compound & system & theory & remark & result \\
\hline
gaseous InCl2(NHMe) & - & PBE0-D3(BJ) & - & r(In-Cl) between the central atom and the ligand 2.308 Å; r(In-N) between the central atom and the ligand 1.987 Å; q(In) of the central atom, IAO 1.05 e; QTAIM atomic charge q(In) at the central atom 1.62 e \\
OH-terminated β-Ga$_{2}$O$_{3}$(010) (5.8 terminal and 5.8 bridging groups per nm²) after exchange of 0.7 OH groups per nm² for fluorine & 1.37 nm² supercell & rev-vdW-DF2//r2SCAN+rVV10 & - & vacuum level shift relative to the unmodified surface, referenced to the electrostatic potential deep in the slab 0.25 eV \\
bare TiN(100) surface & surface Ti atom (bonded to 5 N, and to F of the adsorbate; level with the adsorbate-free surface's top heavy atom; one of 4 alike) beside the adsorbed product of the step MoF6 → MoF5* + F*, surface coverage 0.86 nm⁻² & r2SCAN ΔSCF on r2SCAN+rVV10 geometries & its lab check passed, but had no case like this; the program warned about the relaxation's electronic state; may be in another magnetic state; the product may have lower forms & Ti 2p3/2 initial-state shift vs. the substrate line 0.43 eV \\
a-InGaZnO$_{4}$ & In atom (bonded to 5 O; 2.69 Å from the defect) at interstitial H (charge +1; as a hydroxyl; nearest metals In at 2.5 Å, In at 2.7 Å, In at 2.7 Å, Ga at 2.7 Å and Ga at 2.8 Å) & LAK on r2SCAN geometries & such values missed their lab check, which had only other elements; a learned potential made the glass & QCC C_Q for In-115 160 MHz \\
w-LiI with a 180° domain wall on (21$\bar{3}$0) & array of kinks spaced 2.5 cells apart on an IDB*, wall moves as the kinks move, +3% equibiaxial strain in the (0001) plane & LDA on r2SCAN+rVV10 geometries & not checked against measurements & domain wall energy 22.9 mJ/m²; energy barrier for domain-wall motion by one step, per unit area 15.0 mJ/m² \\
oxidation of the Si–Sn linkage in the SiGeSn model compound Si(OH)$_{3}$–SnH$_{3}$ with AcOOH in H2O & 3 extra explicit H2O, [etchant] = 1 M, multistep oxidation pathway & LC-ωPBE-D3(BJ)/SMD//B3LYP-D4 & this method missed its lab check & Gibbs energy of activation at 25 °C taken as the largest increase from the reactants or any preceding minimum 84.6 kJ mol⁻¹; decadic logarithm of the Eyring–Polanyi rate per bond in s⁻¹ at 25 °C with etchant at 1 mol dm⁻³ -2.0 \\
dissociation of adsorbed Si$_{2}$Cl$_{6}$ into 2 adsorbed SiCl$_{3}$ on the Ni/Si-terminated NiSi(111) surface & - & harmonic transition-state theory on rev-vdW-DF2 & this method missed its lab check on barriers; only an estimate, as no saddle converged & log10(k$_{f}$/s⁻¹) at 200 °C 4.9; log10(k$_{f}$/s⁻¹) at 300 °C 6.2; log10(k$_{f}$/s⁻¹) at 400 °C 7.1; log10(k$_{rev}$/s⁻¹) at 300 °C, per site at unit coverages -9.3; log10 of the reaction probability per gas-surface collision at 300 °C -6.5 \\
Cr on Mo's site in free-standing monolayer 2H-MoS2 & - & rev-vdW-DF2 & - & stable charge state at midgap Fermi level 0.00 e \\
gaseous SiF2(NEt2) & name: (diethylamido)difluorosilicon & binary-encounter-Bethe (BEB) theory on Hartree-Fock orbitals with an ωB97M-V threshold & not checked against measurements & maximum of the total ionization cross section σ$_{ion}$(E) for electron collisions 16.3 Å²; electron energy at the ionization cross section maximum 84 eV \\
SiN(CH$_{3}$)$_{2}$_ads + H_ads -> HN(CH$_{3}$)$_{2}$_ads + Si_ads on TaSi$_{2}$(10$\bar{1}$2) (Si-terminated) & - & r2SCAN+rVV10//rev-vdW-DF2 & the same calculation in rev-vdW-DF2 missed its lab check; the saddle is only one stage's, and another may be higher; DFT didn't follow the whole path & activation barrier with respect to the separately adsorbed reactants 1.60 eV \\
amorphous In-Ga-Zn-O (In:Ga:Zn = 2:3:1) & Zn atom (bonded to 4 O; 3.66 Å from the defect) at interstitial H (charge +1; as a hydroxyl; nearest metals Ga at 2.4 Å, Ga at 2.7 Å, In at 2.7 Å, Zn at 2.8 Å and Ga at 2.9 Å) & HSE06 on r2SCAN geometries & such values missed their lab check; a learned potential made the glass & electric quadrupole interaction constant C_Q(⁶⁷Zn) 15.6 MHz \\
Sb-doped polar orthorhombic ZrO$_{2}$ (Pca2₁) with Sb on 6.25% of cation sites and charge-compensating vacancies on 1.56% of O sites & zero external stress, single Zr$_{30}$Sb$_{2}$O$_{63}$ SQS cell, concerted ferroelectric switching via tetragonal geometry & HSE06 on r2SCAN+rVV10 geometries & not checked against measurements & ΔE$_{sw}$ (switching barrier) 38.2 meV per formula unit \\